1. 4H-silicon carbide (No. 186), Pd_{Si} defect, on the hexagonal site of Si, net spin 1 μB at charge +1 and 2 μB at charge 0: r²SCAN (remark: such barriers missed their lab check, and real ones can be far lower) Marcus capture barrier (hole capture at charge 0) 0.20 eV
2. alpha-quartz SiO2 (P3221), P on O's site, net spin 1 μB at charge +4 and 0 μB at charge +3, in a metastable form at charge +4: r²SCAN (remark: it has rearranged away from the named sites; one charge is never the lowest (negative U); an unsure charge correction; one vibration describes it poorly; one charge would lose its carrier to a band; from an extrapolated curve; such barriers missed their lab check, and real ones can be far lower) Marcus capture barrier (electron capture at charge +4) 2.04 eV, Marcus capture barrier (hole capture at charge +3) 0.73 eV
3. baddeleyite-type hafnium oxide, Ru_{i} defect, net spin 1 μB at charge +1 and 0 μB at charge 0: HSE (remark: the host also self-traps holes; such barriers missed their lab check, and real ones can be far lower) Marcus capture barrier (hole capture at charge 0) 2.41 eV
4. β-silicon nitride (No. 176), Ir_{i} defect, net spin 1 μB at charge +2 and 2 μB at charge +1: HISS (remark: the carrier changes its orbital on the way; such barriers missed their lab check, and real ones can be far lower) Marcus capture barrier (hole capture at charge +1) 0.12 eV
5. diamond cubic Si (Fd-3m), Pd on Si's site, net spin 1 μB at charge +1 and 0 μB at charge 0: r²SCAN (remark: the spin is unsure; such barriers missed their lab check, and real ones can be far lower) Marcus capture barrier (hole capture at charge 0) 0.01 eV
6. hexagonal gallium nitride, Ga_{i} defect, net spin 0 μB at charge +3 and 1 μB at charge +2: HISS (remark: such barriers missed their lab check, and real ones can be far lower) Marcus capture barrier (electron capture at charge +3) 0.18 eV, classical capture barrier from the configuration-coordinate curves (hole capture at charge +2) 0.93 eV, Marcus capture barrier (hole capture at charge +2) 0.59 eV